DFT results

compound; space group; theory; result
cubic boron monoarsenide(110) surface; F-43m; the study of adsorption in HSE06+D4 (starting from r2SCAN's structures); "HSE06+D4 adsorption energy of oxygen -0.05 eV; HSE06+D4 adsorption energy of sulfur -0.69 eV; oxygen adsorption energy minus sulfur adsorption energy using HSE06 with the D4 dispersion correction 0.638 eV"
ScNi2Ge(0001) surface; P6_3/mmc; the study of adsorption in HSE06+D4 (starting from r2SCAN's structures); HSE06+D4 adsorption energy of oxygen -2.88 eV